Simulation summary

* Sn3AsTe2 (001) surface (C2/m), slab thickness = 13.1 Å: DFT (PBEsol) work function φ 4.62 eV
* Rh2WO6 (P42/mnm): BLYP DOS within ~0.4 eV of E_F 0.302 states/eV per atom
* W6Mo (100) surface (Fmmm), slab thickness = 7.9 Å: HSE06 hybrid DFT work function φ 4.29 eV
* tetragonal SrTiO3 (I4/mcm), oxygen-site sulfur (6-fold site), 1 of 24 replaced: DFT-LDA (remark: doubtful: it includes the strain energy of another functional's geometry) ΔE_sub 4.72 eV
* CaRu2GeAs (I4mm): r2SCAN meta-GGA volume per atom 18.0 A^3/atom
* NiAs-type AlP (P63/mmc), (10-10) surface, 18.6 Å film: HSE06 hybrid DFT calculated band-gap energy 0.00 eV [observed: bulk AlP (adamantine, F-43m): band gap 2.41 eV (300 K)]
* SrPdSb (100) surface (I41md), slab thickness = 11.2 Å: DFT (PBEsol) work function φ 3.50 eV
* Ni2B (001) surface (Pnma), slab thickness = 9.3 Å: HSE12 DOS within ~0.2 eV of E_F 0.315 states/eV per atom
* 1T-PtSe2 (P-3m1), Bi substituting for Pt, 1 in 9: r2SCAN meta-GGA DOS within ~0.4 eV of E_F 0.174 states/eV per atom
* Mn4Pt2CuAg (C222): HISS (remark: not the ground state) DOS within ~0.4 eV of E_F 0.237 states/eV per atom, spin polarization near E_F -3.26 %, maximum atom-resolved spin moment 4.528 μ_B, ΔH_mix relative to Mn2PtCu (I-4m2) and Mn2PtAg (I-4m2) 6.822 meV/atom
* CaPd4P2 (P42/mnm): r2SCAN+D3(BJ) calculated band-gap energy 0.00 eV
* Sr2Pt2AlGa3Si2 (C2): PET-OMat-S (machine-learned potential) v_t (polycrystal) 2.240 km s⁻¹, Debye temperature derived from elastic moduli 273.9 K
* Ti8In2C3N3 (P-3m1): rev-vdW-DF2 (remark: doubtful: it includes the strain energy of another functional's geometry) enthalpy of formation -1.23 eV atom⁻¹
* Rb2ReCl6 (111) surface (Fm-3m), slab thickness = 17.2 Å: HSE06 hybrid DFT (remark: not the ground state) surface energy per unit area 0.06 J/m2
* Y4AgAl3 (P4/mmm): PET-MAD-S 1.6 (machine-learned potential) Hill-averaged shear modulus G_H 34.92 GPa, Young's modulus E in the Hill approximation 88.09 GPa, elastic stiffness coefficient c11 88.54 GPa, elastic stiffness coefficient c12 47.36 GPa, elastic stiffness coefficient c13 49.33 GPa, elastic stiffness coefficient c33 84.77 GPa
* Y3Cu2Zn4 (C2/m): PET-MAD-S 1.6 (machine-learned potential) volume per atom 19.3 A^3/atom
* SrGa2Al (Pnma): TASK DOS within ~0.4 eV of E_F 0.244 states/eV per atom
* CoPd2Pt2Ni4 (Imm2): EAM (force field) bulk modulus K 198 GPa
* YNi3AuB (P-31m): PBEsol+DMFT highest long-lived on-site d-electron moment in the paramagnetic (PM) phase 0.039 μ_B, max. d-shell μ_inst 1.021 μ_B
* Y2Pd2Pt4Si (C2/m): DFT (PBEsol) DOS within ~0.4 eV of E_F 0.310 states/eV per atom
* Y2HfIr3 (P4/mmm): OFR2 DOS within ~0.4 eV of E_F 0.506 states/eV per atom
* SrPd2Ga5 (Immm): r2SCAN meta-GGA unit-cell parameter a 4.123 Å, cell parameter along the b axis 7.219 Å, c-axis lattice parameter 10.09 Å
* MnNi5 (010) surface (Cmmm), slab thickness = 20.9 Å: r2SCAN meta-GGA net magnetic moment μ 1.19 Bohr magnetons per atom
* RbMgBO3 (P213), neutral Mg vacancy, 24-atom cell, from the pure elements: r2SCAN meta-GGA formation enthalpy 9.07 eV
* SrO2 (110) surface (Immm), slab thickness = 9.1 Å: HSE06 hybrid DFT ionization energy 4.84 eV
* Ca2Au3Sn2 (C2/m), neutral antisite calcium on the gold sublattice (3-fold site), 42-site supercell, all Δμ = 0 relative to the elemental phases: HSE06 hybrid DFT (remark: doubtful: it includes the strain energy of another functional's geometry) formation enthalpy 1.09 eV
* TiNbCo5Al (P4/mmm), neutral Ti vacancy, 32-atom cell, from the pure elements: PET-OMat-S (machine-learned potential) formation enthalpy 2.72 eV
* Mg4Rh3Cu (100) surface (I4/mmm), slab thickness = 6.6 Å: DFT (PBEsol) work function φ 4.35 eV
* Zr5C3Sn2 (P-1), neutral zirconium vacancy (site 2 of 3), 30-atom simulation cell: r2SCAN+SOC DOS within ~0.4 eV of E_F 0.320 states/eV per atom
* Sn3S5Se (P31m): DFT-LDA volume per atom 22.0 A^3/atom
* MgPt5Zn4 (P4/mmm): DFT (PBEsol) calculated band-gap energy 0.00 eV
* MnCdAl4O8 (F-43m): PBEsol+U+SOC maximum atom-resolved spin moment 4.617 μ_B, maximum on-site orbital magnetic moment (absolute value) 0.001 μ_B